Formula; Symmetry; System; Method; Remark; Result
CaSi₂O₅; P1̄, triclinic; B on the Si site (BSi) (site 2 of 5), 1 in every 8 substituted; r²SCAN; -; "calculated maximum gap around the Fermi energy 4.124 eV; calculated energy of the lowest unoccupied state relative to the highest occupied state 1.464 eV"
Sc-Rh-Cu-Ga compound Sc₄RhCu₂Ga; R3̄m, rhombohedral; (101̄0) surface plane, 6.6 Å slab; HSE06; -; WF 3.45 eV
Li₂MoOF₅; Cm, monoclinic; -; BLYP; -; max. atomic spin moment m_s 0.878 μ_B
TiSTe; P2/m, monoclinic; two-dimensional crystal, 4 layers thick; HSE06+D3(BJ); doubtful; WF 5.09 eV
InSiTe3; P-31m; Bi substituting for Te, 1 in 18; HSE06+D3(BJ); -; calculated energy of the lowest unoccupied state relative to the highest occupied state 0.000 eV
Y-Ir-Sn compound YIrSn; Pnma, orthorhombic; (001) surface plane, 4.0 Å slab; HSE12s; -; WF 3.13 eV
MnFe4; Fmmm; -; PBEsol+DMFT; -; "max. long-lived d moment (PM state) 1.658 μ_B; max. d-shell μ_inst 2.431 μ_B"
AlTiTaO6; P42nm; (100) surface, 6.9 Å film; HSE06; -; specific surface energy 1.12 J m-2
Ag-Al compound Ag₄Al₅; P1̄, triclinic; -; HSE06; -; DOS near E_F (about ±0.4 eV) 0.279 states/eV per atom
AgGeSiP₃(010) slab; Cm, monoclinic; 7.5 Å slab; PBEsol+D3(BJ); -; IP 5.28 eV
Mg₂GeO₄ (magnesium orthogermanate); Fddd, orthorhombic; neutral vacancy on the O sublattice (VO), 28-atom cell, chemical potentials of the pure elements; vdW-DF-cx; doubtful: it includes the strain energy of another functional's geometry; E_form 3.64 eV
silver copper tin antimonide (Ag₁₁CuSn₃Sb); Pmm2, orthorhombic; -; HSE06; -; DOS near E_F (about ±0.4 eV) 0.228 states/eV per atom